DFT results

[r2SCAN meta-GGA] TiAg₂Al in P4/mmm: atomic volume = 17 Å^3/atom
[r2SCAN meta-GGA] Cs₂RbFeF₆ in I4/m, spins alternating (110) planes: calculated VBM–CBM gap = 2.7 eV
[LAK] PbCd₃S₄ in Pm, +2.25% biaxial strain in the (001) plane, other dimensions held: harmonic mean of the directional hole effective masses = 0.927 m0, E(ε) − E(0) = 9.512 meV atom⁻¹, average of the two in-plane principal stresses (tension taken as positive) = 2.255 GPa
[r²SCAN+D3(BJ)] TlBiS in C2/m: atomic volume = 28 Å^3/atom
[PET-OMat-S (machine-learned potential)] TiPd5Si in P4/mmm: arithmetic mean of the Voigt and Reuss shear moduli = 72.00 GPa, Young's modulus E in the Hill approximation = 189.4 GPa, elastic constant C11 = 238.0 GPa, elastic constant C12 = 140.0 GPa, elastic constant C13 = 129.4 GPa, elastic constant C33 = 262.0 GPa
[DFT-LDA] V₅S₄ in I4/m, +2.4% biaxial strain in the (100) plane: calculated VBM–CBM gap = 0.0 eV
[PET-OMat-S (machine-learned potential)] IrRhSn₄ in P4/mmm: lowest optical phonon frequency at Γ (imaginary shown as negative) = 79.07 cm^-1
[r2SCAN meta-GGA] TiCuPd in P6/mmm, on the lattice of TiCuAu: DOS within ~0.4 eV of EF = 0.967 states/eV per atom
[DFT-LDA] Sc₄Au₃Cu in P4/mmm: atomic volume = 18 Å^3/atom
[SevenNet-l3i5 (machine-learned potential)] Sr3Cu2Zn2As4 in P-3m1: arithmetic mean of the Voigt and Reuss shear moduli = 28.05 GPa, Young's modulus E in the Hill approximation = 71.36 GPa, elastic constant C11 = 108.7 GPa, elastic constant C12 = 37.58 GPa, elastic constant C13 = 29.94 GPa, elastic constant C33 = 69.95 GPa
[GFN1-xTB (tight binding)] Ag₉Cu in Pmmm (remark: without LO-TO splitting): highest optical phonon frequency at Γ = 165 cm^-1
[r2SCAN meta-GGA] Au4Ni in I4/mmm: atomic volume = 16 Å^3/atom